DFT results

## orthorhombic BiCr$_2$WO$_8$ (Cmmm, No. 65)
DFT-PBEsol results
lattice parameter along the a axis: 6.511 Å
lattice parameter b: 6.626 Å
c: 6.314 Å

## A15 PtNb$_3$ (Pm$\bar{3}$n, No. 223)
RPA@r2SCAN results
ΔE$_f$: -0.44 eV per atom

## orthorhombic Sr$_2$CsSbO$_5$ (Immm, No. 71)
DFT (r2SCAN) results
lattice parameter along the a axis: 4.104 Å
lattice parameter b: 6.442 Å
c: 11.27 Å
crystallographic density D$_x$: 5.682 g/cm^3
average nearest-neighbour interatomic distance: 2.238 Å
mean interatomic distance between antimony and its 6 nearest neighbouring atoms: 2.015 Å

## Al$_2$Cu$_4$Ag, (100)-oriented film, film thickness ~8 Å, plane indexed on the ordered lattice, Rh replacing the outermost Ag atoms
DFT-PBEsol results
workfunction: 4.42 eV